DFT results

Task: estimate the r2SCAN+rVV10 result for F<sub>2</sub> on a free-standing WS<sub>2</sub> monolayer (molecular adsorption, coverage 0.72 nm⁻²) (remark: at best metastable, as a reacted form is lower in r2SCAN+rVV10).
Answer: shortest nonbonded distance from adsorbate F to surface S 3.35 Å and largest change in F-F bond length on adsorption 0.004 Å